First-principles data

Q: What does DFT-r2SCAN give for a disordered solid solution of Sc₀.₂₅Hf₀.₇₅Al₃ [Pm3̄m]?
A: The mixing enthalpy is -5.7 meV/atom, the Ω (regular solution model) is -0.121 eV per shared site, the calculated density is 5.58 g/cm3 and the excess volume relative to Vegard's law is 0.0 %.

Task: estimate the DD-RSH-CAM result for S vacancy in AgCd2AlS4 [I-42m].
Answer: (2+/0) CTL above the VBM 1.66 eV, (2+/0) CTL below the CBM 1.47 eV, (0/1-) CTL above the VBM 3.10 eV and (0/1-) CTL below the CBM 0.03 eV